compound & symmetry & theory & frequency of the lowest Γ-point optical mode (negative values denote imaginary frequencies) [cm⁻¹] \\
\hline
CaAgSCl & R$\bar{3}$m, no. 166 & rVV10 & 54.00 \\